Simulation summary

According to harmonic transition-state theory on rev-vdW-DF2, the reaction Si2H6* → 2 SiH3* on Mo(110) precovered with 2.3 (Cp) per nm² (1.75 nm² cell) (remark: this method missed its lab check on clean surfaces' barriers; an adsorbed state may be short-lived; it may split as it lands; the path may rise further; only an estimate, as no saddle converged) has a log10 of the rate constant of the forward reaction in s⁻¹ at 200 °C of 12.5, a log10 of the rate constant of the forward reaction in s⁻¹ at 300 °C of 12.4 and a log10 of the rate constant of the forward reaction in s⁻¹ at 400 °C of 12.3.
According to harmonic transition-state theory on RPBE//rev-vdW-DF2, the reaction Ir(MeCp)(cod)* → Ir(cyclo[CH2CH2CHCHCH2CHCHCH])(MeCp)* + H* on Ir(100) (cod: 1,5-cyclooctadiene) has a log10 of the rate constant of the forward reaction in s⁻¹ at 200 °C of 7.0, a log10 of the rate constant of the forward reaction in s⁻¹ at 300 °C of 8.1, a log10 of the rate constant of the forward reaction in s⁻¹ at 400 °C of 8.8 and a log10 of the reactive uptake coefficient per gas-surface collision at T = 300 °C of -10.9.
According to harmonic transition-state theory on r2SCAN+rVV10//rev-vdW-DF2, the elementary step CH3OH* → CH2OH* + H* on F-covered Rh(111) with 11.9 preadsorbed F atoms per nm² (1.01 nm² surface supercell) (remark: the same calculation in rev-vdW-DF2 missed its lab check on clean surfaces' barriers; the barrier may be too high, as the path starts above the reactants' lowest state; only an estimate, as no saddle converged; the slab's lower magnetic state isn't used) has a log10 of the rate constant of the forward reaction in s⁻¹ at 200 °C of -1.5, a log10 of the rate constant of the forward reaction in s⁻¹ at 300 °C of 0.9 and a log10 of the rate constant of the forward reaction in s⁻¹ at 400 °C of 2.6.
According to harmonic transition-state theory on rev-vdW-DF2, the step CH3CH2OH* → CH3CHOH* + H* on p-cymene-precovered Ru(0001) (0.6 p-cymene/nm²) (1.59 nm² cell, cymene: p-cymene) (remark: this method missed its lab check on clean surfaces' barriers) has a log10 of the rate constant of the forward reaction in s⁻¹ at 200 °C of 7.0, a log10 of the rate constant of the forward reaction in s⁻¹ at 300 °C of 7.9, a log10 of the rate constant of the forward reaction in s⁻¹ at 400 °C of 8.6 and a log10(k_rev/s⁻¹) at 300 °C, per site at unit coverages of 6.2.
According to harmonic transition-state theory on rev-vdW-DF2, the reaction CH3OH* → CH3* + OH* on Al/Cu-terminated θ-CuAl2(101) (remark: this method missed its lab check on barriers) has a log10 of the rate constant of the forward reaction in s⁻¹ at 200 °C of 1.5, a log10 of the rate constant of the forward reaction in s⁻¹ at 300 °C of 3.5, a log10 of the rate constant of the forward reaction in s⁻¹ at 400 °C of 4.9, a log10(k_rev/s⁻¹) at 300 °C, per site at unit coverages of -9.5 and a log10 of the reactive uptake coefficient per gas-surface collision at T = 300 °C of -6.5.
At the harmonic transition-state theory on RPBE//rev-vdW-DF2 level, CH2OH(ads) → CHOH(ads) + H(ads) on Al-terminated NiAl(100) shows a log10 of the rate constant of the forward reaction in s⁻¹ at 200 °C of -0.3, a log10 of the rate constant of the forward reaction in s⁻¹ at 300 °C of 2.1, a log10 of the rate constant of the forward reaction in s⁻¹ at 400 °C of 3.8 and a log10(k_rev/s⁻¹) at 300 °C, per site at unit coverages of 4.3.
According to harmonic transition-state theory on r2SCAN+rVV10//rev-vdW-DF2, the dissociation of adsorbed cyclo[CH(SiI2)CHCHCHCH] into adsorbed Cp and SiI2 on the Si-terminated HfSi(210) surface (lattice parameters b < c < a) (remark: the same calculation in rev-vdW-DF2 missed its lab check on barriers) has a log10 of the rate constant of the forward reaction in s⁻¹ at 200 °C of 7.3, a log10 of the rate constant of the forward reaction in s⁻¹ at 300 °C of 8.3, a log10 of the rate constant of the forward reaction in s⁻¹ at 400 °C of 9.0 and a log10(k_rev/s⁻¹) at 300 °C, per site at unit coverages of 5.1.
According to harmonic transition-state theory on optB88-vdW//rev-vdW-DF2, the surface reaction Al(CH3CH(CH2)CH3)3Cl(ads) + RuCl(CO)3(ads) → Al(CH3CH(CH2)CH3)2Cl(ads) + Ru(CH3CH(CH2)CH3)Cl(CO)3(ads) on RuAl(110) with Al/Ru termination (remark: the same calculation in rev-vdW-DF2 missed its lab check on barriers; a much lower path may exist) has a common logarithm of the rate constant of the forward reaction in s⁻¹ per site, at 200 °C and unit coverages of -6.2, a common logarithm of the rate constant of the forward reaction in s⁻¹ per site, at 300 °C and unit coverages of -2.6 and a common logarithm of the rate constant of the forward reaction in s⁻¹ per site, at 400 °C and unit coverages of -0.1.